DFT results

CoCl₃ [C2/m, #12], Sn_Co defect, 1 in 8; r²SCAN (remark: doubtful: it includes the strain energy of another functional's geometry); ΔE_sub 0.90 eV
AgGaTe2 [I-42d], Ti substituting for Ag, 1 in 8; r²SCAN; ΔE_sub 0.45 eV
MgMo2O5 [Cmcm], Cl substituting for O (next to 1 Mg and 3 Mo), 1 in 30; BEEF-vdW (remark: doubtful: it includes the strain energy of another functional's geometry); ΔE_sub 1.83 eV
delta′-Ti₂N, La_Ti defect, 1 in 20; PBEsol; ΔE_sub 3.35 eV
Mg7Sb [P-6m2], Ag substituting for Mg (site 2 of 3), 1 in 42; optB88-vdW (remark: doubtful: it includes the strain energy of another functional's geometry); ΔE_sub -0.32 eV
β-Ta₂N, W_Ta defect, 1 in 18; r2SCAN+SOC; ΔE_sub 1.47 eV
La₂Pd₃AuSb₄ [C222, #21], Pb_Sb defect (site 2 of 3), 1 in 12; HSE06; ΔE_sub 0.46 eV
La₄PtSeS₂ [P2/m, #10], I_Se defect, 1 in 4; LDA (remark: doubtful: it includes the strain energy of another functional's geometry); ΔE_sub 1.35 eV
Bi₂TeO₅ [Aem2, #39], Hf_Bi defect (3-fold site), 1 in 8; LDA (remark: doubtful: it includes the strain energy of another functional's geometry); ΔE_sub -5.54 eV
CsCl-type PdAl, Bi substituting for Al, 1 in 16; TM; ΔE_sub 2.43 eV
InGa₃N₂Sb₂ [C2, #5], Cd_In defect, 1 in 4; PET-MAD-S 1.6 (machine-learned potential); ΔE_sub 0.28 eV
Hf₃Zr₄TaN₈ [R3̄m, #166], Bi_Zr defect (site 1 of 2), 1 in 8; HSE06; ΔE_sub 7.50 eV
Cd₂MnSbO₆ [C2/m, #12], Cu_Cd defect, 1 in 8; AM05 (remark: not the ground state; doubtful: it includes the strain energy of another functional's geometry); ΔE_sub 2.26 eV
AsSBr [P2₁/m, #11], Si_As defect, 1 in 8; rVV10; ΔE_sub 0.15 eV
CuInGeO4 [Cc], Ga substituting for Ge, 1 in 4; HSE06 (remark: doubtful: it includes the strain energy of another functional's geometry); ΔE_sub 0.12 eV
Mo2Ga2C [P63/mmc], Re substituting for Mo, 1 in 16; HSE06 (remark: doubtful); ΔE_sub 0.57 eV
NiS₂, Ir_Ni defect in a sheet, 1 in 8; HSE06 (remark: doubtful: it includes the strain energy of another functional's geometry); ΔE_sub 1.77 eV
xifengite (Fe₅Si₃), Ga_Fe defect (15-fold site), 1 in 20; PBEsol; ΔE_sub 0.73 eV
RuCo₈S₈ [I4/mmm, #139], Te_S defect (4-fold site), 1 in 16; mBEEF (remark: doubtful: it includes the strain energy of another functional's geometry); ΔE_sub 1.16 eV
WMo₃CrC₅ [Amm2, #38], Cu_Cr defect, 1 in 5; MACE-MPA-0 (machine-learned potential); ΔE_sub 2.40 eV
ScCoZn [P31m], Pt substituting for Co (next to 6 Sc and 3 Zn), 1 in 9; TM (remark: doubtful: it includes the strain energy of another functional's geometry); ΔE_sub -1.72 eV
chalcopyrite AgAlS₂, Rh_Al defect, 1 in 8; PET-OMat-S+D3(BJ) (machine-learned potential); ΔE_sub 3.76 eV
Cs₂MgCdP₂ [P4̄m2, #115], Sb_Cd defect, 1 in 8; PET-OMat-S (machine-learned potential); ΔE_sub 1.41 eV
ScAlN₂ [C2/m, #12], Sn_Al defect (site 3 of 3), 1 in 8; LAK (remark: doubtful: it includes the strain energy of another functional's geometry); ΔE_sub 4.55 eV
MnPdTe₂ [R3m, #160], P_Te defect (next to 3 Mn and 1 Pd), 1 in 14; MACE-MPA-0 (machine-learned potential) (remark: doubtful: it includes the strain energy of another functional's geometry); ΔE_sub 0.30 eV
Ca₂Ir₃PtSi₄ [C222, #21], Al_Si defect (site 2 of 3), 1 in 12; r2SCAN+SOC (remark: doubtful: it includes the strain energy of another functional's geometry); ΔE_sub -0.09 eV
Ta₂VO₆ [P4₂/mnm, #136], Se_O defect (site 2 of 2), 1 in 24; r2SCAN+rVV10 (remark: not the ground state; doubtful: it includes the strain energy of another functional's geometry); ΔE_sub 6.26 eV
Sr₂Pd₄PSb₃ [P4̄m2, #115], As_P defect, 1 in 4; PET-OMat-S (machine-learned potential); ΔE_sub -0.26 eV
NpOSe [P4/nmm, #129], Sb_Se defect, 1 in 8; SOGGA (remark: doubtful: it includes the strain energy of another functional's geometry); ΔE_sub 2.15 eV
TiNbCN [C2/m, #12], Sn_Ti defect (next to 5 C and 1 N), 1 in 12; PBEsol; ΔE_sub 6.47 eV
Sn3Si4C3 [P1], B substituting for C (site 3 of 3), 1 in 9; HSE06 (remark: doubtful: it includes the strain energy of another functional's geometry); ΔE_sub -0.93 eV
YB₆ [Pm3̄m, #221], vanadium on the Y site, 1 in 8; HSE06; ΔE_sub 2.89 eV